| crystal | space group | system | method | remark | result |
|---|---|---|---|---|---|
| gaseous MoOCl(NH2)⁻ | - | anion of: amidochlorooxomolybdenum | ωB97M-V//ωB97X-D3(BJ) | - | ground-state spin multiplicity 2 |
| amorphous Al2O3 with 7.2 OH per nm² | - | reaction Mo(CO)6 → Mo(CO)5* + CO at a full inhibitor layer of pivalic acid (bound by tBuCOOH + OH* → C5H9O2* + H2O; 3.6 per nm²), less one molecule per cell,, 1.11 nm² cell, gas at 10 Pa | transition-state theory on HSE06-D3(BJ)//r2SCAN+rVV10 | not checked against measurements; one patch of a glass that a learned potential made; the slab has a lower form; with estimated vibrations | log10 of the rate constant of the reaction from the adsorbed state in s⁻¹ (250 °C) -8.9 |
| amorphous mixed oxide of indium, gallium and zinc in the atomic proportions 1:2:1 | - | O atom (bonded to 1 In, 2 Ga and 1 Zn; 3.71 Å from the defect) at an O vacancy holding one H (charge -1; as H on metal; the missing O was bonded to 1 In, 2 Ga and 1 Zn; nearest metals Ga at 1.8 Å, In at 2.0 Å, In at 2.2 Å, Zn at 2.5 Å and In at 3.2 Å) | HSE06 on r2SCAN geometries | such values missed their lab check; a learned potential made the glass; the structure isn't a minimum in HSE06; metals trap two of the electrons, and in HSE06 such forms are almost never as stable as charge +1 | quadrupole coupling C_Q of ¹⁷O 4.30 MHz |
| reaction Ru(C2H5)Cp(CO)2* + O* → Ru(C2H4)Cp(CO)2* + OH* on Ru(10-15) precovered with 5.9 O per nm² | - | A = 1.69 nm² | optB88-vdW//rev-vdW-DF2 | the same calculation in rev-vdW-DF2 missed its lab check on clean surfaces' barriers; the layer rearranges into a higher form than its reference, and a lower one may exist; the search may have missed a lower arrangement of the layer | activation barrier from the separately adsorbed reactants 2.02 eV |
| amorphous gallium zinc oxide with an atomic Ga:Zn ratio of 1:5 | - | O atom (of a hydroxyl; neighbours Zn at 2.00 Å (which has 4 O), Zn at 2.11 Å (4 O), Zn at 2.14 Å (4 O); H at 0.972 Å; 0.97 Å from the defect) at interstitial H (charge +1; as a hydroxyl; nearest metals Zn at 2.4 Å, Zn at 2.5 Å, Zn at 2.5 Å, Zn at 2.6 Å and Zn at 2.6 Å) | r²SCAN | not checked against measurements; a learned potential made the glass; without the cell's charged background, about 0.2 eV higher per unit of positive charge; with the core hole its sign may differ | initial-state O 1s binding-energy shift (relative to its element's mean in the defect-free film) 0.85 eV; initial-state O 1s binding-energy shift (relative to the same atom without the defect) 1.09 eV |
| model native oxide of Cu: Cu₂O(100), bridging OH coverage 5.6 per nm² | - | reaction C4H12NOSi* + H2O → C4H13NOSi + OH* at a full inhibitor layer of bis(dimethylamino)dimethylsilane (bound by SiMe2(NMe2)2 + H* → SiC4H12N* + C2H7N; 1.4 per nm²), supercell area of 1.43 nm² | r2SCAN+rVV10 | this method missed its lab check on layers' densities and losses; the saddle may be that of another motion | activation barrier (from the adsorbed state) 1.49 eV; transition-state energy (relative to the separated reactants) 0.80 eV |
| α-cristobalite SiO₂(101) slab bearing 4.9 single silanols (≡Si-OH) per square nanometer of surface | - | band of the Si-O stretch of OH bonded to Si (mixed with the bend of OH bonded to Si; motion of the slab's own bonds; 4 modes per cell) at the reacting site before the step O-H* + RuCp2 → O-Ru(C5H5)* + CpH, simulation cell of 1.6 nm² | r2SCAN+rVV10 | such values missed their lab check in r2SCAN+rVV10 | harmonic wavenumber of the band's lowest mode 891 cm-1; harmonic wavenumber of the band's highest mode 952 cm-1 |
| surface reaction IrCl(CO)₃* + AlH₂* ⟶ Ir(CO)₃* + AlH₂Cl* on the Al/Ir-terminated IrAl(110) slab | - | - | harmonic transition-state theory on rev-vdW-DF2 | this method missed its lab check on barriers; a bond is so stretched that an adsorbate may be little more than its pieces; the barrier may be far too high, as the path may not begin at the reactant's lowest pose; only an estimate, as no saddle converged | log10 of the forward rate constant in s⁻¹ (200 °C, per site at unit coverages) 3.4; log10 of the forward rate constant in s⁻¹ (300 °C, per site at unit coverages) 5.1; log10 of the forward rate constant in s⁻¹ (400 °C, per site at unit coverages) 6.2; log10 of the backward rate constant in s⁻¹ (300 °C, per site at unit coverages) -8.1 |
| gaseous GeMe3(StBu) | - | name: (tert-butanethiolato)trimethylgermane | binary-encounter-Bethe (BEB) theory on Hartree-Fock orbitals with an ωB97M-V threshold | not checked against measurements | peak total electron-impact ionization cross section 26.4 Å²; electron energy at the peak of the ionization cross section 70 eV |
| AlAs | - | aluminum-on-arsenic antisite defect, charge-state-specific ground-state geometry | DD-r2SCAN | not checked against measurements | lowest principal value of the elastic dipole (positive if it expands the crystal) (charge -1, Fermi level at the valence band top) 0.5 eV; middle principal value of the elastic dipole (positive if it expands the crystal) (charge -1, Fermi level at the valence band top) 7.1 eV; highest principal value of the elastic dipole (positive if it expands the crystal) (charge -1, Fermi level at the valence band top) 8.3 eV |
| amorphous indium gallium oxide with an atomic In:Ga ratio of 3:1 | - | Ga atom (neighbours O at 1.80, 1.85 and 1.87 Å; H at 1.61 Å; nearest metal In at 3.02 Å; 1.61 Å from the defect) at an O vacancy holding two H (charge 0; as two H on metals; the missing O was bonded to 1 In and 2 Ga; nearest metals Ga at 1.8 Å, In at 2.2 Å, Ga at 2.5 Å, Ga at 2.9 Å and Ga at 3.5 Å) | HSE06 ΔSCF on r2SCAN geometries | not checked against measurements; a learned potential made the glass | core-level Ga 2p binding-energy shift (relative to its element's mean in the defect-free film) 0.03 eV |
| amorphous In-Ga-Zn oxide (In:Ga:Zn = 4:1:1) | - | O atom (bonded to 3 In; 3.09 Å from the defect) at an O vacancy holding one H (charge +1; as H on metal; the missing O was bonded to 3 In and 1 Zn; nearest metals Zn at 1.9 Å, In at 2.1 Å, In at 2.2 Å, In at 2.4 Å and In at 3.6 Å) | HSE06 on r2SCAN geometries | such values missed their lab check; a learned potential made the glass | quadrupole coupling C_Q of ¹⁷O 5.29 MHz |
| F-atom loss on electron ionization of gaseous SiF₂ (products: SiF⁺ + F + 2 e⁻) | - | - | r2SCAN-D4//ωB97X-D3(BJ) | not checked against measurements | thermochemical threshold energy at 0 K 14.08 eV |
| the gas-phase dissociative ionization e⁻ + HfCl2(OtBu) → HfCl(OtBu)⁺ + Cl + 2 e⁻ | - | - | r2SCAN-D4//ωB97X-D3(BJ) | not checked against measurements | thermochemical threshold energy at 0 K 11.83 eV |
| WO₃ | P2₁/c, #14 | silicon in an interstitial position | HSE | a further charge may be stable; a lower state may be missing; this method missed its lab check | highest stable charge 4 e; lowest stable charge 0.00 e |
| gas-phase dissociative ionization e⁻ + MoCl5(NMe3) → MoCl4(NMe3)⁺ + Cl + 2 e⁻ | - | - | r2SCAN-D4//ωB97X-D3(BJ) | not checked against measurements | thermochemical threshold energy at 0 K 9.76 eV |
| Ag substituting for Ru at the Σ3 (112)[1-10] symmetric tilt grain boundary in CsCl-type RuAl | - | one solute atom per 0.87 nm² | GGA-PBEsol | not checked against measurements | segregation energy from a substitutional site in bulk RuAl (negative if bound) (most stable site) -0.07 eV |
| reaction AlBr₃(a) → AlBr₂(a) + Br(a) on Al-terminated γ-TiAl(110) | - | - | r2SCAN+rVV10//rev-vdW-DF2 | the same calculation in rev-vdW-DF2 missed its lab check; the slab's lower magnetic state isn't used | activation barrier from the adsorbed reactant 0.10 eV; energy of the transition state relative to the gas-phase reactant -2.13 eV |
| reactant complex of the gas-phase oxidative addition Mo(CH2CHCH2)Cp(CO) + CH3CH2I → Mo(CH2CHCH2)(C2H5)CpI(CO) | - | singlet state | PW6B95-D3(BJ)//ωB97X-D3(BJ) | not checked against measurements | enthalpy at 298 K relative to the separated reactants -102.6 kJ/mol |
| HCl on the Ti-ended clean TiN(111) slab | - | coverage 1.08 per nm², reacted: split into Cl (on Ti) and H (on Ti), 1 Cl-H bond opened | RPBE | the same calculation in r2SCAN+rVV10 missed its lab check; the slab's magnetism is unchecked; other products may be lower | reactive adsorption energy from the gas (negative if exothermic) -3.69 eV |
| gaseous P2⁻ | - | doublet, anion of: diphosphorus | ωB97X-D3(BJ) | - | Hirshfeld charge on each P atom -0.50 e; Hirshfeld spin population on each P atom 0.50 |
| a-Si₃N₄ with an areal density of 4.3 per nm² for NH₂ and 4.3 per nm² for NH | - | dichlorobis(cyclopentadienyl)hafnium adsorbed, supercell area of 1.16 nm² | r2SCAN+rVV10 | one patch of a glass that a learned potential made; the reference surface relaxed to a lower form; the slab has a lower form | change in the cell's dipole moment on adsorption (positive if its positive end points outward) -0.23 e Å; zero-point correction to the adsorption energy 0.03 eV; harmonic entropy of adsorption (250 °C, 1 bar) -190 J/(mol K) |
| reaction 3 Al(CH3CH(CH2)CH3)3(g) + 1/3 [CuCl]3(g) → CuAl2(s) + Al(CH3CH(CH2)CH3)2Cl(g) + 7 CH3C(CH2)CH3(g) + 7/2 H2(g) | - | - | ωB97M-V with measured sublimation enthalpies and rev-vdW-DF2's formation energy of the solid | this method missed its lab check | reaction enthalpy at 298 K 3.11 eV |
| the gas-phase dissociative electron attachment e⁻ + GaF2(OH) → GaF2⁻ + OH | - | - | r2SCAN-D4//ωB97X-D3(BJ) | not checked against measurements | thermochemical threshold energy at 0 K 1.30 eV |
| MoSi₂ | I4/mmm, #139 | free-standing (110) slab, 1.13 nm thick,, thickness: 5 atomic layers, top-side adsorbate: ordered N at 5.6 atoms/nm², temperature: 300 K, transport direction: [11̄1̄] | RPBE on rescaled r2SCAN geometries | not checked against measurements | ballistic conductance per width 4.12 G₀/nm; ballistic conductance per cross-sectional area 0.280 ×10¹⁵ S/m²; ratio to the bulk's ballistic conductance per area 1.93; ratio to the bulk's conductivity (at the same constant relaxation time) 0.981; ratio to the clean film's ballistic conductance (along the same crystal direction) 0.859 |
| phosphosilicate glass with one P to eight Si (modelled as Si32P4O74) | - | one HF molecule | r2SCAN+rVV10 | not checked against measurements; the glass is a bond-switching model | solution energy at the lowest site (from the free gas, negative if bound, median over 5 cells) -0.80 eV; solution energy at the lowest site with zero-point energy (from the free gas, negative if bound, median over 5 cells) -0.72 eV |
| HF₂⁻ attack on a SiF₃-OSiF₃ cluster representing SiO₂ with Si–O bond rupture in aqueous medium | - | microsolvated by 3 extra waters, 1 mol/L etchant, associative route | ωB97M-V/SMD//B3LYP-D4 | this method missed its lab check; rough, as its top isn't a saddle; a lower path may exist | Gibbs energy barrier at 25 °C (largest rise from the reactants or any minimum reached first) 56.0 kJ/mol; log10 of the Eyring rate per bond in s⁻¹ (25 °C, 1 mol/L of etchant) 3.0; log10 of the second-order Eyring rate constant per bond in L mol⁻¹ s⁻¹ (25 °C, dilute limit) 3.0 |
| freestanding HfO₂ membrane with (110) faces and 6 cation layers, derived from the tetragonal P42/nmc polymorph | - | 3.6 × 3.6 × 5.2 Å cell setting, -3% equibiaxial strain, adsorbate-free | LDA on r2SCAN+rVV10 geometries | not checked against measurements; it may have no barrier to the lower form; only metastable | surface energy (mean of both faces, relative to the equally strained crystal) 2.07 J/m²; energy relative to the bulk monoclinic (P21/c) phase without strain 676.7 meV per cation; magnitude of the difference between its faces' vacuum levels 0.00 eV |
| Cl substituting for Al at the coincidence interface of RuAl(110) with Si-terminated 3C-SiC(111) | - | solute on the most compressed Al site, one per 1.64 nm², 13:20 cell match, 16.1° rotation, SiC strain 0.8% and -1.3% | r²SCAN | not checked against measurements; an idealized interface, with no sites tried inside the SiC; the host has moments that may be an artifact | segregation energy from a substitutional site in bulk RuAl (negative if bound) -0.20 eV |
| amorphous indium zinc oxide with an atomic In:Zn ratio of 2:1 | - | H atom (neighbours Zn at 1.70 Å (which has 4 O), Zn at 1.82 Å (4 O), In at 2.33 Å (4 O); nearest O at 2.59 and 2.76 Å) at an O vacancy holding one H (charge 0; as H on metal; the missing O was bonded to 2 In and 1 Zn; nearest metals In at 2.0 Å, In at 2.0 Å, Zn at 3.0 Å, Zn at 3.3 Å and In at 3.7 Å) | LAK on r2SCAN geometries | a learned potential made the glass; it may ionize in a larger cell; this form is never the stable one in HSE06 | net s spin on the atom (in its PAW sphere) 0.012 electrons |
| hydrogen-covered AlN(0001) | - | reaction GaCl3(g) + H* → GaCl2* + HCl(g) (exchange with a surface group; the molecule's Cl atom bonds to the surface group's H atom, and the rest of the molecule stays on the surface) at a surface Al atom, fractional H surface coverage 0.75, slab supercell with 1.00 nm² surface area per side | transition-state theory on RPBE//r2SCAN+rVV10 | not checked against measurements | log10 of the rate of crossing the barrier in s⁻¹ (from the gas at 1 Torr, per free site, 1100 °C) -0.4; log10 of the rate of crossing the barrier in s⁻¹ (from the gas at 1 Torr, per free site, 1350 °C) 0.1; log10 of the rate of crossing the barrier in s⁻¹ (from the gas at 1 Torr, per free site, 1600 °C) 0.4; log10 of the rate constant of crossing the barrier in s⁻¹ (from the adsorbed state, 1100 °C) 7.7; log10 of the rate constant of crossing the barrier in s⁻¹ (from the adsorbed state, 1350 °C) 8.6; log10 of the rate constant of crossing the barrier in s⁻¹ (from the adsorbed state, 1600 °C) 9.3 |
| amorphous gallium zinc oxide with an atomic Ga:Zn ratio of 2:1 | - | O atom (bonded to 3 Ga; 3.43 Å from the defect) at interstitial H (charge -1; as a hydroxyl; nearest metals Ga at 2.5 Å, Ga at 2.5 Å, Zn at 2.6 Å, Zn at 2.7 Å and Ga at 3.1 Å) | r²SCAN | not checked against measurements; a learned potential made the glass; metals trap two of the electrons, and in HSE06 such forms are almost never as stable as charge +1; includes a lasting rearrangement of the glass; without the cell's charged background, about 0.2 eV higher per unit of positive charge; with the core hole its sign may differ | initial-state O 1s binding-energy shift (relative to its element's mean in the defect-free film) -0.50 eV; initial-state O 1s binding-energy shift (relative to the same atom without the defect) -0.51 eV |